* La3MgIn2 in P4/mmm: DFT-r2SCAN density of states at the Fermi level 0.74 per eV per atom
* CaSc4S6 in Cmcm: DFT-r2SCAN density of states at the Fermi level 0.38 per eV per atom
* Sc6MgAg5 in Immm: DFT-r2SCAN density of states at the Fermi level 0.70 per eV per atom
* Ba6Rh2Te in P-31m: DFT-r2SCAN density of states at the Fermi level 0.66 per eV per atom
* Mg14ZrSn in P-6m2: DFT-r2SCAN density of states at the Fermi level 0.42 per eV per atom
* AgPtO3 in R-3: DFT-r2SCAN density of states at the Fermi level 0.51 per eV per atom
* Zr2O in P-31m: DFT-r2SCAN density of states at the Fermi level 0.33 per eV per atom
* V5Mo6Mn in Immm: DFT-r2SCAN density of states at the Fermi level 0.55 per eV per atom